| Compound | Case | Method | Remark | Result |
|---|---|---|---|---|
| Ge(100)(2×1) with two H atoms per dimer (one on each Ge) | etch step (*Ge)2(*GeH)GeH + HF(g) + H2O(g) → (*Ge)2GeHF + *GeH2 + H2O(g) (HF breaking the Ge-Ge dimer bond, with H2O as the proton's relay), simulation cell of 1.28 nm² | HSE06-D3(BJ)//r²SCAN+rVV10 with a ωB97M-V cluster correction | not checked against measurements | ΔE$_{ads}$ of the co-adsorbed reactant pair (negative if favorable) -0.73 eV |
| (0001) surface of β-Si$_{3}$N$_{4}$ covered with NH$_{2}$ (6.0 nm⁻²) and NH (6.0 nm⁻²) | reaction N-AlEt2* + NH3 + NH3 → N-AlEt(NH2)* + C2H6 + NH3 (co-reactant's ligand exchange; following N-H* + AlEt3 → N-AlEt2* + C2H6; the grafted Al is bonded to one N and two NH2 of the surface), in-plane supercell area of 1.50 nm² | r²SCAN+rVV10 | not checked against measurements; includes a rearrangement of the surface; other bonds change too | pre-reaction co-adsorption energy of both molecules, negative if bound -1.30 eV |
| α-cristobalite SiO$_{2}$(101) at a hydroxyl coverage of 4.9 nm⁻² (one OH per silanol Si) | reaction O-H* + GeCl4 + H2O → O-GeCl3* + HCl + H2O (first ligand exchange), in-plane supercell area of 1.63 nm² | rev-vdW-DF2//r²SCAN+rVV10 | not checked against measurements | pre-reaction co-adsorption energy of both molecules, negative if bound -1.15 eV; energy of the separated products relative to the separated reactants 0.15 eV; E$_{rxn}$ at the preferred site among those considered (non-interacting reactants to non-interacting products) 0.05 eV; reaction energy ΔE$_{r}$ before product desorption, referenced to the separated reactants -0.54 eV; energy of desorption of both gaseous products 0.69 eV |